DFT results

[r2SCAN with HSE06 band edges] Pd3B/AlGaN2 (0001) (remark: this method failed its lab check): Schottky barrier to the conduction band = 1.96 eV, Schottky barrier to the valence band = 2.23 eV
[r2SCAN+rVV10 with HSE06 band edges] hexagonal TaB2 (10-12)/rhombohedral CuRhO2 (01-12) contact (remark: this method failed a lab check: a barrier's change between two metals on one substrate): Schottky barrier to the conduction band = 0.79 eV, Schottky barrier to the valence band = 1.50 eV
[r2SCAN+rVV10 with HSE06 band edges] NbN (100)/1L HfS2 junction (remark: this method failed a lab check: a barrier's change between two contacts, against spectra): Schottky barrier to the conduction band = 0.251 eV, Schottky barrier to the valence band = 1.802 eV
[r2SCAN with HSE06 band edges] VSi2 on AlP(110) (remark: this method failed a lab check: a barrier's change between two contacts on one III–V crystal; this method failed a lab check: a barrier's change between two nitrides or other such compounds on Si or Ge): Schottky barrier to the conduction band = 0.90 eV, Schottky barrier to the valence band = 1.36 eV
[r2SCAN+rVV10 with HSE06 band edges] α-Al (100)/PbFCl-type NdSF (001) contact (remark: this method failed a lab check: a barrier's change between two metals on one substrate; 4f levels left out): Schottky barrier to the conduction band = -0.23 eV, Schottky barrier to the valence band = 2.29 eV
[r2SCAN with HSE06 band edges] ScPd3/Ge (111) (remark: this method failed its lab check): Schottky barrier to the conduction band = 0.69 eV, Schottky barrier to the valence band = -0.04 eV
[r2SCAN with HSE06 band edges] TiCu/Si (111) (remark: this method failed its lab check): Schottky barrier to the conduction band = 0.28 eV, Schottky barrier to the valence band = 0.84 eV
[r2SCAN with HSE06 band edges] Sc3RuC4/InAlAs2 (001) (remark: this method failed its lab check): Schottky barrier to the conduction band = 0.50 eV, Schottky barrier to the valence band = 0.86 eV
[r2SCAN with HSE06 band edges] CoAl/Si (100) (remark: this method failed its lab check): Schottky barrier to the conduction band = 0.55 eV, Schottky barrier to the valence band = 0.57 eV
[r2SCAN with HSE06 band edges] Y on Si(111): Schottky barrier to the conduction band = 0.09 eV, Schottky barrier to the valence band = 1.03 eV; vs measured: Y on Si: Schottky barrier for electrons 0.39 eV (n-type Si, contact is silicide formed by reaction of the metal), Schottky barrier for holes 0.68 eV ((100) face, p-type, polycrystalline contact, I-V)
[r2SCAN+rVV10 with HSE06 band edges] interface between Au (001) and SrMoO4 (112) (scheelite structure): Schottky barrier to the conduction band = 1.70 eV
[r2SCAN with HSE06 band edges] Y3Ge5 on c-BN(110) (remark: this method failed its lab check): Schottky barrier to the conduction band = 2.52 eV, Schottky barrier to the valence band = 3.26 eV
[r2SCAN with HSE06 band edges] ScAl3/AlN (10-10) (remark: this method failed its lab check): Schottky barrier to the conduction band = 2.39 eV, Schottky barrier to the valence band = 3.21 eV
[r2SCAN+rVV10 with HSE06 band edges] interface between Sb (0001) and CeO2 (111) (fluorite structure): Schottky barrier to the conduction band = 0.93 eV
[DFT (r2SCAN)] Cl as an interstitial at the interface of NiGe(010) on Ge(001), 1.55×10¹⁴ per cm² (remark: another sort of site lies lower; a nearly equal site gives another shift; the Fermi level reaches a band edge; a lone dopant may differ; an idealized interface; this method failed its lab check): electron injection barrier at the contact = 0.37 eV, barrier height for hole injection from the contact = -0.01 eV
[r2SCAN+rVV10 with HSE06 band edges] interface between Sb (0001) and NaCl (001) (rock salt structure): Schottky barrier to the conduction band = 3.55 eV
[r2SCAN+rVV10 with HSE06 band edges] MAX-phase Ti2AlN (0001)/rhombohedral ZnGeO3 (0001) contact (remark: this method failed a lab check: a barrier's change between two metals on one substrate): Schottky barrier to the conduction band = -0.33 eV, Schottky barrier to the valence band = 4.79 eV
[r2SCAN with hybrid band edges] amorphous Sc0.8Nb0.2O1.24N0.31 on 4H-SiC (remark: a learned potential made the glass; this method failed a lab check: barrier for electrons): Ec(Sc0.8Nb0.2O1.24N0.31) - Ec(4H-SiC) = -0.228 eV
[r2SCAN with HSE06 band edges] Be/AlGaAs2 (001) (remark: this method failed a lab check: a barrier's change between two contacts on one III–V crystal; this method failed a lab check: a barrier's change between two nitrides or other such compounds on Si or Ge): Schottky barrier to the conduction band = 0.80 eV, Schottky barrier to the valence band = 0.94 eV
[r2SCAN+rVV10 with HSE06 band edges] WSi2 (110)/1L ZrSe3 junction (remark: the sheet didn't stay whole; this method failed a lab check: a barrier's change between two contacts, against spectra): Schottky barrier to the conduction band = 0.293 eV, Schottky barrier to the valence band = 0.931 eV
[r2SCAN+rVV10 with HSE06 band edges] cubic ZrIr3 (100)/monoclinic InGa3N4 (010) [wurtzite (11-20)] contact (remark: this method failed a lab check: a barrier's change between two metals on one substrate): Schottky barrier to the conduction band = 0.93 eV, Schottky barrier to the valence band = 1.25 eV
[r2SCAN+rVV10 with HSE06 band edges] hexagonal Cr2AlC (10-10)/monoclinic Ba2ZnO3 (010) contact (remark: this method failed a lab check: a barrier's change between two metals on one substrate): Schottky barrier to the conduction band = 1.44 eV, Schottky barrier to the valence band = 3.03 eV
[r2SCAN+rVV10 with HSE06 band edges] P63/mmc Ti3Al(10-10) on Fm-3m ScN(100) (remark: this method failed a lab check: a barrier's change between two metals on one substrate): Schottky barrier to the conduction band = -0.09 eV, Schottky barrier to the valence band = 1.01 eV
[r2SCAN with HSE06 band edges] Zr2Ni/Ge (100) (remark: this method failed its lab check): Schottky barrier to the conduction band = 0.44 eV, Schottky barrier to the valence band = 0.21 eV